Calculated properties

When IrInO in P1 is calculated with r2SCAN, the volume per atom is 15.0 A^3/atom.
We ran r2SCAN on Si3B22C4 in Cm and found that its volume per atom is 8.0 A^3/atom.
We ran r2SCAN on SnBa2O3 in P6_3/mcm and found that its volume per atom is 20.3 A^3/atom.
We ran r2SCAN on GaZn2Sc in Cm and found that its volume per atom is 16.9 A^3/atom.